Simulation summary

r2SCAN gives an O atom (bonded to 1 In and 2 Ga; 2.89 Å from the defect) at an O vacancy with one H 3.7 Å away (charge -1; as H on metal; the missing O was bonded to 1 In, 1 Ga and 2 Zn; the metals nearest to the vacant site are Ga at 1.2 Å, Ga at 1.7 Å, Ga at 2.8 Å, Zn at 3.0 Å and In at 3.3 Å) in amorphous InGaZnO₄ quenched at 3 K/ps (remark: not checked against measurements; a learned potential made the glass; it may ionize in a larger cell; metals trap two of the electrons, and in HSE06 such forms are almost never as stable as charge +1; without the cell's charged background, about 0.2 eV higher per unit of positive charge; with the core hole its sign may differ) an initial-state ΔBE(O 1s) vs. the O mean in the defect-free film of 0.07 eV and an initial-state O 1s core-level binding energy shift relative to the same atom in the defect-free structure of 0.09 eV.
r2SCAN gives an O atom (bonded to 4 Zn; 3.15 Å from the defect) at an O vacancy holding two H (charge +2; as one H on metal and a hydroxyl; the missing O was bonded to 4 Zn; nearest metals Zn at 1.9 Å, Zn at 2.0 Å, Zn at 2.4 Å, Zn at 2.7 Å and Zn at 3.5 Å) in amorphous Ga-Zn oxide (Ga:Zn = 1:5) (remark: not checked against measurements; a learned potential made the glass; without the cell's charged background, about 0.2 eV higher per unit of positive charge; with the core hole its sign may differ) an initial-state ΔBE(O 1s) vs. the O mean in the defect-free film of 0.46 eV and an initial-state O 1s core-level binding energy shift relative to the same atom in the defect-free structure of 0.19 eV.
r2SCAN predicts that an O atom (bonded to 2 In and 1 Ga; 3.43 Å from the defect) at an O vacancy (charge 0; the missing O was bonded to 3 In; nearest metals In at 1.6 Å, In at 1.8 Å, In at 2.3 Å, Ga at 3.6 Å and In at 3.8 Å) in amorphous indium-gallium oxide (3:1 In:Ga) (remark: not checked against measurements; a learned potential made the glass; with the core hole its sign may differ) has an initial-state ΔBE(O 1s) vs. the O mean in the defect-free film of -0.03 eV and an initial-state O 1s core-level binding energy shift relative to the same atom in the defect-free structure of -0.07 eV.
r2SCAN gives an O atom (bonded to 3 In and 1 Zn; 3.86 Å from the defect) at an O vacancy holding one H (charge -1; as H on metal; the missing O was bonded to 4 In; nearest metals In at 1.7 Å, In at 2.4 Å, In at 2.4 Å, In at 2.8 Å and Zn at 3.4 Å) in amorphous indium-zinc oxide (5:1 In:Zn) (remark: not checked against measurements; a learned potential made the glass; metals trap two of the electrons, and in HSE06 such forms are almost never as stable as charge +1; without the cell's charged background, about 0.2 eV higher per unit of positive charge; with the core hole its sign may differ) an initial-state ΔBE(O 1s) vs. the O mean in the defect-free film of -0.06 eV and an initial-state O 1s core-level binding energy shift relative to the same atom in the defect-free structure of 0.09 eV.
r2SCAN gives an O atom (neighbours Zn at 1.96 Å (which has 4 O), Zn at 1.98 Å (4 O), In at 2.09 Å (5 O), In at 2.28 Å (6 O)) in amorphous indium-zinc oxide (1:1 In:Zn) (quenched sample no. 7, free of defects) (remark: not checked against measurements; a learned potential made the glass) an initial-state ΔBE(O 1s) vs. the O mean in the defect-free film of 0.34 eV.
r2SCAN gives an O atom (bonded to 2 In, 1 Ga and 1 Zn; to 1 In, 1 Ga and 1 Zn without the defect; 3.07 Å from the defect) at an O vacancy (charge +2; the missing O was bonded to 2 In and 2 Zn; nearest metals Zn at 1.8 Å, Zn at 2.0 Å, In at 2.4 Å, In at 2.4 Å and Ga at 3.1 Å) in a-In–Ga–Zn–O with cation ratio In:Ga:Zn = 5:1:3 (remark: not checked against measurements; a learned potential made the glass; includes a lasting rearrangement of the glass; without the cell's charged background, about 0.2 eV higher per unit of positive charge; with the core hole its sign may differ) an initial-state ΔBE(O 1s) vs. the O mean in the defect-free film of 0.53 eV and an initial-state O 1s core-level binding energy shift relative to the same atom in the defect-free structure of 0.05 eV.
r2SCAN predicts that an O atom (bonded to 1 In, 2 Ga and 1 Zn; 3.20 Å from the defect) at interstitial H (charge -1; as a hydroxyl; nearest metals Ga at 2.5 Å, Ga at 2.6 Å, In at 2.8 Å, Ga at 2.8 Å and Ga at 3.6 Å) in a-In–Ga–Zn–O with cation ratio In:Ga:Zn = 1:4:1 (remark: not checked against measurements; a learned potential made the glass; metals trap two of the electrons, and in HSE06 such forms are almost never as stable as charge +1; without the cell's charged background, about 0.2 eV higher per unit of positive charge; with the core hole its sign may differ) has an initial-state ΔBE(O 1s) vs. the O mean in the defect-free film of -0.04 eV and an initial-state O 1s core-level binding energy shift relative to the same atom in the defect-free structure of -0.61 eV.
r2SCAN predicts that an O atom (bonded to 2 Ga and 1 Zn; 2.92 Å from the defect) at an O vacancy (charge 0; the missing O was bonded to 1 Ga and 3 Zn; nearest metals Zn at 1.5 Å, Ga at 2.2 Å, Zn at 2.4 Å, Zn at 2.6 Å and Ga at 3.1 Å) in a-In–Ga–Zn–O with cation ratio In:Ga:Zn = 1:3:6 (remark: not checked against measurements; a learned potential made the glass; it may ionize in a larger cell; with the core hole its sign may differ) has an initial-state ΔBE(O 1s) vs. the O mean in the defect-free film of 0.35 eV and an initial-state O 1s core-level binding energy shift relative to the same atom in the defect-free structure of -0.19 eV.
r2SCAN gives an O atom (bonded to 2 In, 1 Ga and 1 Zn; 2.99 Å from the defect) at an O vacancy holding one H (charge -1; as H on metal; the missing O was bonded to 1 In and 2 Ga; nearest metals Ga at 1.6 Å, In at 1.7 Å, Ga at 2.1 Å, In at 3.5 Å and In at 3.6 Å) in a-In–Ga–Zn–O with cation ratio In:Ga:Zn = 4:1:1 (remark: not checked against measurements; a learned potential made the glass; it may ionize in a larger cell; metals trap two of the electrons, and in HSE06 such forms are almost never as stable as charge +1; without the cell's charged background, about 0.2 eV higher per unit of positive charge; with the core hole its sign may differ) an initial-state ΔBE(O 1s) vs. the O mean in the defect-free film of -0.24 eV and an initial-state O 1s core-level binding energy shift relative to the same atom in the defect-free structure of -0.13 eV.
r2SCAN predicts that an O atom (bonded to 3 Ga; 3.13 Å from the defect) at an O vacancy holding two H (charge 0; as two H on metals; the missing O was bonded to 3 Ga; nearest metals Ga at 1.6 Å, Ga at 2.0 Å, Ga at 2.1 Å, Ga at 3.0 Å and Ga at 3.6 Å) in glassy Ga₂O₃ (remark: not checked against measurements; a learned potential made the glass; with the core hole its sign may differ) has an initial-state ΔBE(O 1s) vs. the O mean in the defect-free film of 0.22 eV and an initial-state O 1s core-level binding energy shift relative to the same atom in the defect-free structure of 0.04 eV.
r2SCAN gives an O atom (neighbours In at 2.00 Å (which has 5 O), In at 2.09 Å (5 O), In at 2.12 Å (6 O)) in a-In–Ga–Zn–O with cation ratio In:Ga:Zn = 10:1:1 (quenched sample no. 7, free of defects) (remark: not checked against measurements; a learned potential made the glass) an initial-state ΔBE(O 1s) vs. the O mean in the defect-free film of -0.23 eV.
r2SCAN predicts that an O atom (bonded to 4 In; 3.33 Å from the defect) at an O vacancy holding two H (charge +2; as one H on metal and a hydroxyl; the missing O was bonded to 1 In and 2 Ga; nearest metals Ga at 2.0 Å, Ga at 2.1 Å, In at 2.4 Å, In at 3.0 Å and Ga at 3.7 Å) in amorphous indium-gallium oxide (2:1 In:Ga) (remark: not checked against measurements; a learned potential made the glass; without the cell's charged background, about 0.2 eV higher per unit of positive charge; with the core hole its sign may differ) has an initial-state ΔBE(O 1s) vs. the O mean in the defect-free film of 0.38 eV and an initial-state O 1s core-level binding energy shift relative to the same atom in the defect-free structure of 0.01 eV.
r2SCAN gives an O atom (bonded to 4 In; 3.00 Å from the defect) at an O vacancy with one H 2.6 Å away (charge -1; as H on metal; the missing O was bonded to 4 In; the metals nearest to the vacant site are In at 1.8 Å, In at 2.1 Å, In at 2.3 Å, In at 3.0 Å and In at 3.9 Å) in glassy In₂O₃ (remark: not checked against measurements; a learned potential made the glass; it may ionize in a larger cell; metals trap two of the electrons, and in HSE06 such forms are almost never as stable as charge +1; without the cell's charged background, about 0.2 eV higher per unit of positive charge; with the core hole its sign may differ) an initial-state ΔBE(O 1s) vs. the O mean in the defect-free film of -0.21 eV and an initial-state O 1s core-level binding energy shift relative to the same atom in the defect-free structure of 0.13 eV.
r2SCAN gives an O atom (bonded to 4 Zn; 3.46 Å from the defect) at an O vacancy (charge 0; the missing O was bonded to 2 In and 1 Zn; nearest metals In at 1.6 Å, Zn at 1.6 Å, In at 2.1 Å, Zn at 2.9 Å and Zn at 3.2 Å) in amorphous In-Zn oxide (In:Zn = 1:2) (remark: not checked against measurements; a learned potential made the glass; with the core hole its sign may differ) an initial-state ΔBE(O 1s) vs. the O mean in the defect-free film of 0.14 eV and an initial-state O 1s core-level binding energy shift relative to the same atom in the defect-free structure of 0.04 eV.
r2SCAN predicts that an O atom (bonded to 1 In, 1 Ga and 2 Zn; 2.89 Å from the defect) at an O vacancy (charge +2; the missing O was bonded to 2 In and 2 Zn; nearest metals Zn at 2.2 Å, In at 2.2 Å, Zn at 2.6 Å, In at 2.6 Å and Ga at 3.3 Å) in amorphous In-Ga-Zn oxide (In:Ga:Zn = 5:1:6) (remark: not checked against measurements; a learned potential made the glass; without the cell's charged background, about 0.2 eV higher per unit of positive charge; with the core hole its sign may differ) has an initial-state ΔBE(O 1s) vs. the O mean in the defect-free film of 0.38 eV and an initial-state O 1s core-level binding energy shift relative to the same atom in the defect-free structure of -0.11 eV.
r2SCAN predicts that an O atom (bonded to 1 In and 2 Ga; 3.16 Å from the defect) (the higher in shift of 2 such) at interstitial H (charge +1; as a hydroxyl; nearest metals Ga at 2.5 Å, In at 2.9 Å, In at 2.9 Å, Ga at 3.0 Å and Ga at 3.2 Å) in amorphous indium-gallium oxide (1:2 In:Ga) (remark: not checked against measurements; a learned potential made the glass; the structure isn't a minimum in HSE06; without the cell's charged background, about 0.2 eV higher per unit of positive charge; with the core hole its sign may differ) has an initial-state ΔBE(O 1s) vs. the O mean in the defect-free film of 0.33 eV and an initial-state O 1s core-level binding energy shift relative to the same atom in the defect-free structure of 0.01 eV.
r2SCAN gives an O atom (bonded to 2 In and 1 Zn; 3.46 Å from the defect) at an O vacancy holding two H (charge +2; as one H on metal and a hydroxyl; the missing O was bonded to 3 In and 1 Zn; nearest metals Zn at 1.7 Å, In at 2.0 Å, In at 2.6 Å, In at 3.0 Å and In at 3.6 Å) in amorphous indium-zinc oxide (1:3 In:Zn) (remark: not checked against measurements; a learned potential made the glass; without the cell's charged background, about 0.2 eV higher per unit of positive charge; with the core hole its sign may differ) an initial-state ΔBE(O 1s) vs. the O mean in the defect-free film of -0.31 eV and an initial-state O 1s core-level binding energy shift relative to the same atom in the defect-free structure of -0.03 eV.
r2SCAN predicts that an O atom (bonded to 2 In and 1 Ga; to 3 In and 1 Ga without the defect; 3.40 Å from the defect) at interstitial H (charge +1; as a hydroxyl; nearest metals Ga at 2.4 Å, In at 2.5 Å, Ga at 2.5 Å, Ga at 2.8 Å and Ga at 3.0 Å) in amorphous In-Ga-Zn oxide (In:Ga:Zn = 2:3:1) (remark: not checked against measurements; a learned potential made the glass; includes a lasting rearrangement of the glass; without the cell's charged background, about 0.2 eV higher per unit of positive charge; with the core hole its sign may differ) has an initial-state ΔBE(O 1s) vs. the O mean in the defect-free film of 0.17 eV and an initial-state O 1s core-level binding energy shift relative to the same atom in the defect-free structure of 0.24 eV.
r2SCAN predicts that an O atom (bonded to 2 In and 2 Zn; 3.64 Å from the defect) at an O vacancy with one H 2.8 Å away (charge -1; as H on metal; the missing O was bonded to 1 In, 1 Ga and 2 Zn; the metals nearest to the vacant site are Ga at 1.5 Å, In at 1.8 Å, Zn at 2.7 Å, Zn at 2.9 Å and Zn at 3.0 Å) in amorphous In-Ga-Zn oxide (In:Ga:Zn = 3:1:2) (remark: not checked against measurements; a learned potential made the glass; it may ionize in a larger cell; metals trap two of the electrons, and in HSE06 such forms are almost never as stable as charge +1; without the cell's charged background, about 0.2 eV higher per unit of positive charge; with the core hole its sign may differ) has an initial-state ΔBE(O 1s) vs. the O mean in the defect-free film of 0.39 eV and an initial-state O 1s core-level binding energy shift relative to the same atom in the defect-free structure of 0.03 eV.
r2SCAN gives an O atom (bonded to 1 Ga and 3 Zn; 3.06 Å from the defect) at interstitial H (charge -1; as H on metal; nearest metals Zn at 1.6 Å, Zn at 1.8 Å, Zn at 2.7 Å, Zn at 3.0 Å and Ga at 3.1 Å) in amorphous In-Ga-Zn oxide (In:Ga:Zn = 1:1:4) (remark: not checked against measurements; a learned potential made the glass; usually not the lowest form at this charge; without the cell's charged background, about 0.2 eV higher per unit of positive charge; with the core hole its sign may differ) an initial-state ΔBE(O 1s) vs. the O mean in the defect-free film of -0.06 eV and an initial-state O 1s core-level binding energy shift relative to the same atom in the defect-free structure of 0.08 eV.
r2SCAN gives an O atom (bonded to 3 Ga; 3.54 Å from the defect) at interstitial H (charge -1; as a hydroxyl; nearest metals Ga at 2.3 Å, Ga at 2.4 Å, Ga at 2.4 Å, Zn at 2.7 Å and Ga at 3.1 Å) in amorphous gallium-zinc oxide (5:1 Ga:Zn) (remark: not checked against measurements; a learned potential made the glass; metals trap two of the electrons; includes a lasting rearrangement of the glass; without the cell's charged background, about 0.2 eV higher per unit of positive charge; with the core hole its sign may differ) an initial-state ΔBE(O 1s) vs. the O mean in the defect-free film of -0.43 eV and an initial-state O 1s core-level binding energy shift relative to the same atom in the defect-free structure of -0.21 eV.
r2SCAN gives an O atom (bonded to 2 In, 1 Ga and 1 Zn; 3.43 Å from the defect) at interstitial H (charge +1; as a hydroxyl; nearest metals Ga at 2.5 Å, Ga at 2.5 Å, Zn at 2.6 Å, In at 2.7 Å and In at 2.7 Å) in amorphous In-Ga-Zn oxide (In:Ga:Zn = 2:1:2) (remark: not checked against measurements; a learned potential made the glass; includes a lasting rearrangement of the glass; without the cell's charged background, about 0.2 eV higher per unit of positive charge; with the core hole its sign may differ) an initial-state ΔBE(O 1s) vs. the O mean in the defect-free film of 0.06 eV and an initial-state O 1s core-level binding energy shift relative to the same atom in the defect-free structure of 0.22 eV.
r2SCAN predicts that an O atom (bonded to 1 In and 2 Ga; 2.73 Å from the defect) at interstitial H (charge -1; as a hydroxyl; nearest metals In at 2.4 Å, Ga at 2.4 Å, Ga at 2.5 Å, Ga at 2.8 Å and Ga at 3.1 Å) in amorphous indium-gallium oxide (1:1 In:Ga) (remark: not checked against measurements; a learned potential made the glass; it may ionize in a larger cell; metals trap two of the electrons, and in HSE06 such forms are almost never as stable as charge +1; without the cell's charged background, about 0.2 eV higher per unit of positive charge; with the core hole its sign may differ) has an initial-state ΔBE(O 1s) vs. the O mean in the defect-free film of 0.74 eV and an initial-state O 1s core-level binding energy shift relative to the same atom in the defect-free structure of 0.30 eV.
r2SCAN predicts that an O atom (bonded to 2 Ga and 1 Zn; 3.56 Å from the defect) at an O vacancy holding one H (charge -1; as H on metal; the missing O was bonded to 2 Ga and 2 Zn; nearest metals Ga at 1.8 Å, Zn at 2.2 Å, Ga at 2.4 Å, Zn at 3.3 Å and Ga at 3.6 Å) in a-In–Ga–Zn–O with cation ratio In:Ga:Zn = 1:3:2 (remark: not checked against measurements; a learned potential made the glass; metals trap two of the electrons, and in HSE06 such forms are almost never as stable as charge +1; without the cell's charged background, about 0.2 eV higher per unit of positive charge; with the core hole its sign may differ) has an initial-state ΔBE(O 1s) vs. the O mean in the defect-free film of 0.45 eV and an initial-state O 1s core-level binding energy shift relative to the same atom in the defect-free structure of 0.21 eV.